Simulation summary

HSE06 hybrid DFT predicts that a pair made of a N interstitial and substitutional Hf on the Al site (N_{i}–Hf_{Al}) in wurtzite aluminum nitride (charge +1, spin 1/2, about C1 symmetry, nucleus: Al with 4 N at 1.80 to 1.86 Å, 1.8 Å from the atom with the most spin) has a quadrupole coupling eQVzz/h of ²⁷Al of 5.93 MHz, a field-gradient asymmetry η of 0.32, a net spin on the atom (in its Voronoi cell) of 0.008 electrons, a net s spin on the atom (in its PAW sphere) of -0.001 electrons, a net p spin on the atom (in its PAW sphere) of -0.002 electrons and a net d spin on the atom (in its PAW sphere) of 0.005 electrons.